DFT results

Sr3Ir2O7 (P2/c) by r2SCAN => electron effective mass along [001] 2.7 m_e, electron effective mass along [010] 5.8 m_e, effective electron mass along a* 45 m_e